Within rev-vdW-DF2//r2SCAN+rVV10, the reaction O-H* + Hf(OtBu)4 → O-Hf(OtBu)3* + tBuOH (Hf(OtBu)4 = tetrakis(tert-butoxo)hafnium) at a full inhibitor layer of butylphosphonic acid (bound by BuPO3H2 + OH* → PC4H10O3* + H2O; 3.4 per nm²) on amorphous SiO$_2$ surface bearing 4.1 OH groups per nm² (1.45 nm² periodic slab model) (remark: not checked against measurements; from a constrained structure, not a true saddle; one patch of a glass that a learned potential made; other bonds change too; the slab has a lower form) is found to have an E$_{TS}$ relative to the separated reactants of 6.47 eV.
The reaction HF(g) → HF(surface, split or whole) on Si(111), with one H on each top Si atom, after adsorbing 2.6 HF per nm² (1.15 nm² cell) was studied in rev-vdW-DF2//r2SCAN+rVV10 (remark: r2SCAN+rVV10 missed its lab check on metals; a rebuilt layer, which a real surface needn't reach), where its average reaction energy from zero to this coverage equals -1.03 eV and its average ΔE of reaction over the coverage range from 1.7 per nm² to the present coverage equals -1.46 eV.
Within rev-vdW-DF2//r2SCAN+rVV10, the reaction MoCl5 → MoCl4* + Cl* at a full inhibitor layer of aniline (bound by aniline → C6H6N* + H*; 1.7 per nm²), less one molecule per cell, on bare a-HfO$_2$ (1.19 nm² periodic slab model) (remark: not checked against measurements; its electronic state is in doubt; one patch of a glass that a learned potential made; the reference layer relaxed to a lower form) is found to have an E$_{TS}$ relative to the separated reactants of -2.01 eV and an energy barrier with respect to the adsorbed state of 0.50 eV.
An O atom (bonded to 1 In and 3 Ga; to 1 In and 2 Ga without the defect; 3.73 Å from the defect) at interstitial H (charge +1; as a hydroxyl; nearest metals Zn at 2.5 Å, In at 2.6 Å, Ga at 3.0 Å, In at 3.0 Å and In at 3.2 Å) in amorphous InGaZnO4 was studied in HSE06 on r2SCAN geometries (remark: such values missed their lab check; a learned potential made the glass; includes a lasting rearrangement of the glass), where its C_Q (e²qQ/h) of ¹⁷O equals 2.82 MHz.
Bis(acetylacetonato)dicarbonylruthenium adsorbed on bare Ru(0001) (1.57 nm² cell) was studied in transition-state theory on r2SCAN+rVV10 (remark: the adsorbed molecule has a nearly broken bond), where its Arrhenius activation energy of molecular desorption at 250 °C equals 4.38 eV, its log10 of the desorption prefactor of the molecularly adsorbed species in s⁻¹ at 250 °C equals 20.9, its log10 of the molecular desorption rate constant in s⁻¹ at 150 °C equals -31.3, its log10 of the molecular desorption rate constant in s⁻¹ at 250 °C equals -21.3, its log10 of the molecular desorption rate constant in s⁻¹ at 350 °C equals -14.5 and its log10 of the molecular desorption rate constant in s⁻¹ at 450 °C equals -9.7.